DFT results

Compound  System  Theory  Maximum C–Mo–N valence angle [°]
gaseous Mo(CO)5(N2)  name: pentacarbonyl(dinitrogen)molybdenum  ωB97X-D3(BJ)  180